| Compound | Symmetry | Case | Functional | Remark | Result |
|---|---|---|---|---|---|
| BH/Rh(100) | - | 1.16 nm² cell | RPBE//rev-vdW-DF2 | - | average formation energy per adsorbate at a coverage of 0.9 nm⁻², relative to gas-phase BH3 and H2 -2.07 eV; average formation energy per adsorbate at a coverage of 2.6 nm⁻², relative to gas-phase BH3 and H2 -2.02 eV; average formation energy per adsorbate at a coverage of 5.2 nm⁻², relative to gas-phase BH3 and H2 -1.98 eV; average formation energy per adsorbate at a coverage of 7.7 nm⁻², relative to gas-phase BH3 and H2 -1.92 eV; average formation energy per adsorbate at a coverage of 10.3 nm⁻², relative to gas-phase BH3 and H2 -1.82 eV; average formation energy per adsorbate at a coverage of 13.8 nm⁻², relative to gas-phase BH3 and H2 -1.72 eV |
| O-modified Pt(111) surface, 0.25 ML O in fcc hollows, (2×2) periodicity | - | etch step *Pt + *OH + HCl(g) → *Pt-Cl + H2O(g) (HCl turning OH into H2O; once the site has reacted with 1 HCl), 1.07 nm² cell | rev-vdW-DF2//r2SCAN+rVV10 | not checked against measurements; its electronic state is in doubt | adsorption energy before reaction (negative if bound) -0.31 eV; reaction energy at infinite separation of both reactants and products -0.97 eV; energy of reaction at the most favorable site found, from isolated reactants to desorbed products -1.00 eV; reaction energy with products still adsorbed, relative to the separated reactants -1.68 eV; ΔE_des of the gaseous product 0.71 eV |
| substitutional Ta on the Si site at the Si-terminated CoSi2(111)/β-Si3N4(0001) coincidence interface | - | one solute atom per 0.49 nm², matched at 4:1 surface cells, rotated by 0°, Si3N4 strained by -1.2% and -1.2% | DFT (PBEsol) | not checked against measurements; an idealized interface, with no sites tried inside the Si3N4; depends on the coverage, as the cell is narrow | solute segregation energy to the energetically preferred site from a substitutional site in bulk CoSi2 (negative if bound) -0.10 eV |
| dimerized Si(100) slab (2×1 reconstruction, one terminal H per dimer atom) | - | band of the symmetric C-H stretch of CH2 bonded to two C (one mode per cell) at the reacting site after the step Si-H* + Ru(EtCp)(dmpd) → Si-Ru(EtCp)* + Hdmpd (dmpd = 2,4-dimethylpentadienyl), 1.2 nm² cell | rev-vdW-DF2 | not checked against measurements; the product may have lower forms | infrared band strength per cell for out-of-plane polarisation 15 km/mol |
| H interstitial in amorphous In-Si-O (In:Si = 14:1) | - | Fermi level at the conduction band minimum, against ½H2 | DFT (r2SCAN) | a learned potential made the glass; not checked against measurements; some of its traps are shallow in r2SCAN, and may ionise in a larger cell | formation energy spread (1σ) over sites at charge -1 0.45 eV |
| interstitial Zn solute atom in amorphous Si:H with c_H = 10 at.% | - | mean over cells' lowest sites | DFT (r2SCAN) | not checked against measurements; a learned potential made the glass; charge or spin leaves the guest in some cells; a charge between them is left out, as it didn't stay on the guest | (+2/0) defect level above the top of the valence band 0.14 eV |
| a free-standing (111) film of 6 cation layers cut from polar orthorhombic (Pca21) ZrO2 | - | polar axis c, 1×2 cell, with 2 × (OH⁻ added on the positive face and H⁺ added on the negative face), doped with 2 Y for Zr and 1 O vacancy per 92 Å² cell, dopants in the outermost cation layer at the polarization's negative face | one-shot HSE06 on r2SCAN+rVV10 orbitals and geometries | not checked against measurements; includes a lasting rearrangement of the host | dopant formation energy with bixbyite Y2O3 as source and monoclinic ZrO2 as sink -0.621 eV per Y |
| single-layer NbOI2-type TaOBrI with Br up and I down | - | in a form with no polar shift, on the polar form's lattice | DFT (PBEsol) | not checked against measurements; it has no polar well | energy relative to the polar phase 0.0 meV per 8-atom cell |
| HfO2 | Pca21 | C on O's site next to Si on Hf's site, charge +4, at a 4-fold site of O, C1 symmetry, local vibrational mode: the 3rd highest of 5 | RPBE at r2SCAN's lattice | its lab check passed, but had no case like this | harm. freq. 888 cm⁻¹ |
| 2H-aluminum nitride | - | C_N-Ca_Al, in its lowest form at each charge | hybrid DFT (HSE06) | not checked against measurements | P_min (q = -1, EF at VBM), lowest principal value of the elastic dipole tensor Pij (P > 0 for expansion) 8.9 eV; middle eigenvalue of the elastic dipole tensor, charge state -1, EF at the valence band maximum (positive for lattice expansion) 28.3 eV; highest elastic dipole principal value for the defect with charge -1, Fermi level at the top of the valence band (expansion positive) 28.3 eV |
| thermal ALD of Mo2N on Mo/N-terminated β-Mo2N(001) from MoOCl4, then NH3 | - | doses: 10 Pa for 2 s then 100 Pa for 10 s, with 5 s purges | a mean-field microkinetic model on r2SCAN+rVV10//rev-vdW-DF2 (worse than guessing on published processes) | this model missed its lab check; the model lacks some of a nitride's states, so a lack of growth may be false; saturation is unsure, as dense layers rebuild the surface; etching; that may be false, as this functional puts deposition too far uphill; etching may be this functional's error | net growth per cycle of molybdenum at a deposition temperature of 400 °C -1.0 atoms/nm²; net growth per cycle of nitrogen at a deposition temperature of 400 °C -0.52 atoms/nm² |
| am-In2O3 | - | O atom (bonded to 3 In; 3.88 Å from the defect) at interstitial H (charge -1; as a hydroxyl; nearest metals In at 2.3 Å, In at 2.6 Å, In at 2.7 Å, In at 2.9 Å and In at 3.0 Å) | DFT (r2SCAN) | such values missed their lab check; a learned potential made the glass; metals trap two of the electrons, and in HSE06 such forms are almost never as stable as charge +1; includes a lasting rearrangement of the glass; the sign means little, as η is near 1 | C_Q(¹⁷O) 3.96 MHz; quadrupolar asymmetry parameter ηQ 0.93 |
| zinc blende AlN with Be on 16.7% of the cation sites and Zr on 16.7% of the cation sites | - | stress-free, one quasi-random Al32Be8Zr8N48 cell | r2SCAN+rVV10 | - | effective coordination number of nitrogen 3.9; average first-shell bond length of N 1.906 Å |
| homogeneous gas-phase protolytic reaction between PtCl2(CO)2 and CH3CH2OH producing Pt(CH3CH2O)Cl(CO)2 and HCl | - | - | r2SCAN-D4//ωB97X-D3(BJ) | the same calculation in ωB97M-V missed its lab check on activation energies | H(TS) − H(separated reactants) at 298 K on the singlet (S = 0) surface 93.1 kJ/mol |
| single Ag atom adsorbed at an A-type, square-microfaceted step of Au(111) | - | - | transition-state theory on r2SCAN+rVV10 | this method missed its lab check on barriers | hop frequency per pathway for crossing the descending step at 25 °C 4e+06 s⁻¹; hop frequency per pathway for crossing the descending step at 100 °C 5.3e+07 s⁻¹; hop frequency per pathway for crossing the descending step at 250 °C 1e+09 s⁻¹; hop frequency per pathway for crossing the descending step at 400 °C 5.1e+09 s⁻¹ |
| clean Re(0001) | - | C atom (in C3H9Si; bonded to 3 H and Si, and to Re of the surface) of the adsorbed product of the step SiMe3(NMe2) → SiMe3* + NMe2*, coverage 0.95 per nm² | r2SCAN ΔSCF on r2SCAN+rVV10 geometries | its lab check passed, but had no case like this; the product may have lower forms | C 1s core-level binding energy (CLBE, Fermi-level reference, aligned to one measured peak) 283.70 eV |